DFT results

With r2SCAN, we obtain for the Ti-H pair (Ti on Al's site and interstitial H) in Al [#225] (3.42 Å pair in a 108-site cell, 2 host atoms common to both first shells, H–Al coordination number 4) a relaxation volume change ΔV_rel on pairing of -0.1 Å³, a maximum displacement d_max of the host atoms of 0.14 Å, a partial charge on titanium from Bader analysis of 0.91 e, a shortest Ti-Al interatomic distance of 2.79 Å, an off-centre shift of titanium relative to its lattice site of 0.02 Å and a partial charge on hydrogen from Bader analysis of -1.17 e.
Calculations on the gas-phase dissociation HfCp2(OMe)2⁺ → HfCp2(OMe)⁺ + OCH3 with ωB97M-V//ωB97X-D3(BJ) (remark: not checked against measurements) yield a dissociation energy D_0 of 2.07 eV.
Calculations on interstitial H in non-crystalline Ga-Zn oxide of metal ratio Ga:Zn = 1:2 with HISS (remark: a learned potential made the glass; not checked against measurements) yield a standard deviation across samples of the (+1/-1) charge transition level, using the most stable site for each charge state (hydride only for charge -1) of 0.23 eV and a standard deviation among samples of the (+1/-1) adiabatic transition level, each charge's most stable site of 0.25 eV.
With DD-PBE0 on HSE06 geometries, we obtain for an interstitial Nb atom in Si (net charge +2, spin state S = 3/2, defect symmetry ~Td) (remark: sensitive to the k-mesh) an integrated spin density summed over all Nb sites of 1.02 electrons and an integrated spin density summed over all Si sites of 1.98 electrons.
With r2SCAN, we obtain for a Ga atom (bonded to 5 O; 3.08 Å from the defect) at interstitial H (charge -1; as a hydroxyl; nearest metals Ga at 2.6 Å, Ga at 2.6 Å, In at 2.8 Å, Ga at 3.1 Å and Ga at 3.1 Å) in amorphous InGaO_x (In/Ga = 1/5) (remark: not checked against measurements; a learned potential made the glass; metals trap two of the electrons, and in HSE06 such forms are almost never as stable as charge +1; without the cell's charged background, about 0.2 eV higher per unit of positive charge; with the core hole its sign may differ) a Ga 1s binding energy shift in the initial-state approximation, relative to the Ga mean in the pristine film of -0.20 eV and an initial-state Ga 1s core-level binding energy shift relative to the same atom in the defect-free structure of 0.16 eV.
Calculations on an O atom (bonded to 1 In and 2 Ga; 3.75 Å from the defect) at an O vacancy holding one H (charge -1; as H on metal; the missing O was bonded to 4 In; nearest metals In at 2.1 Å, In at 2.3 Å, In at 2.3 Å, In at 2.6 Å and Ga at 3.1 Å) in amorphous InGaO_x (In/Ga = 1/1) with LAK on r²SCAN geometries (remark: such values missed their lab check; a learned potential made the glass; it may ionize in a larger cell; metals trap two of the electrons, and in HSE06 such forms are almost never as stable as charge +1) yield a NQCC C_Q for ¹⁷O of 4.82 MHz.
With r²SCAN+rVV10//PBE0-D3(BJ), we obtain for the gas-phase reaction Hf(CH3)2Cp2 → Hf(CH3)Cp2 + CH3 (remark: not checked against measurements) a ΔH_rxn at 298 K of 264.2 kJ/mol.
With r²SCAN-D4//ωB97X-D3(BJ), we obtain for the gas-phase ion-pair formation e⁻ + SbH2(OMe) → SbH2⁻ + OCH3⁺ (rearranged) + e⁻ (remark: not checked against measurements) a thermochemical threshold E_th(0 K) of 8.67 eV.
Calculations on the gas-phase dissociative electron attachment e⁻ + GaMe2(OEt) → GaMe(OEt)⁻ + CH3 with r²SCAN-D4//ωB97X-D3(BJ) (remark: not checked against measurements) yield a thermochemical threshold E_th(0 K) of 1.55 eV.
With binary-encounter-Bethe (BEB) theory on Hartree-Fock orbitals with an ωB97M-V threshold, we obtain for gaseous GaMe2(OAc) (name: (acetato)dimethylgallium) (remark: not checked against measurements) a σ_max (total electron-impact ionization) of 15.2 Å² and a position of the maximum in the electron ionisation cross-section of 84 eV.
Calculations on interstitial H in 2H-WS2 [P63/mmc] (2H polytype, at the measured lattice, charge -1, Cs symmetry, local vibrational mode: the highest of 4, mainly a stretch of S-H) with r2SCAN yield a proportion of the vibrational mode's kinetic energy localised on the hydrogen of the defect of 0.98 and an angle of the mode eigenvector to the crystallographic c axis at the defect's hydrogen atom of 50 deg.
With r²SCAN-D4//ωB97X-D3(BJ), we obtain for the product complex of the gas-phase ligand exchange CrO2Cl2 + Al(CH3)3 → CrO2(CH3)Cl + Al(CH3)2Cl (singlet) (remark: not checked against measurements) a 298 K enthalpy referenced to the isolated reactants of -151.9 kJ/mol.
With harmonic transition-state theory on rev-vdW-DF2, we obtain for the reaction CH3N(CH3)CH2CHN(CH3)CH3* → CH3N(CH3)CH2CHN(CH2)CH3* + H* on Al/Co-terminated CoAl(110) (remark: this method missed its lab check on barriers) a 200 °C forward rate constant, log10(k/s⁻¹) of 9.4, a 300 °C forward rate constant, log10(k/s⁻¹) of 10.1, a 400 °C forward rate constant, log10(k/s⁻¹) of 10.6 and a log10 of the reverse reaction rate per site in s⁻¹ at unit coverages and 300 °C of 4.6.
With LC-ωPBE-D3(BJ)/SMD//B3LYP-D4, we obtain for the aqueous cleavage of the Si-Si bond of SiH2(OH)-SiH3 (a cluster model of silicon) by HF (3 further explicit waters, etchant at 1 mol/L, associative path) (remark: this method missed its lab check) an overall free-energy barrier ΔG‡ (25 °C, largest climb from the reactants or any earlier minimum) of 99.1 kJ/mol and a log10 of the pseudo-first-order Eyring rate constant per bond in s⁻¹ at 25 °C and 1 mol/L etchant of -4.6.
Calculations on a gain peak (mostly the symmetric C-H stretch of CH3 bonded to C) in the infrared difference spectrum (after less before, reacting groups only, field normal to the surface, 20 cm-1 line width) of the step N-H* + Si(nPr)Cl3 → N-Si(nPr)Cl2* + HCl on β-Si3N4(0001) with NH2 and NH coverages of 6.0 and 6.0 nm⁻² (1.5 nm² supercell) with r²SCAN+rVV10 (remark: such values missed their lab check in r2SCAN+rVV10; the product may have lower forms) yield a harmonic frequency of 3012 cm-1.
Calculations on the gas-phase reaction Mg(thd)2 + HF → MgF(thd) + Hthd (thd: 2,2,6,6-tetramethyl-3,5-heptanedionato) with r²SCAN-D4//PBE0-D3(BJ) (remark: not checked against measurements) yield a heat of reaction at 298 K (ΔH, negative if exothermic) of 70.5 kJ/mol.